formula  case  theory  remark  result
fivefold-coordinated site on ScF3(100)  ligand transfer F* + Si(CH3)4 → CH3* + SiF(CH3)3, which hands CH3 to a top Sc atom (originally bonded to 5 F), surface area of 1.62 nm² per cell  r2SCAN+rVV10  this method missed its lab check on barriers; the product has a lower form  overall activation energy with desorption included, taken as the largest climb from any state to a later one 2.45 eV
reaction HfCl2(OH)2(g) + e⁻ → HfCl2(OH)(g) + OH⁻(g)  -  CCSD(T)//ωB97X-D3(BJ)  not checked against measurements  thermochemical onset at 0 K 3.98 eV